Simulation summary

WC run on CrMoRu [Imma] (remark: doubtful: it includes the strain energy of another functional's geometry) finished: energy of mixing from Cr2Ru and Mo2Ru in the Fd-3m structure = 30.62 meV/atom